Computed values

Compound & Symmetry & Method & Elastic constant C44 [GPa] & Poisson's ratio (Hill average) & Longitudinal speed of sound in a polycrystal [km/s] & Transverse speed of sound in a polycrystal [km/s] & Elastic Debye temperature [K] \\
\hline
In$_4$N$_2$PSb & #156 & DFT-PBEsol & 15.06 & 0.357 & 4.064 & 1.917 & 230.3 \\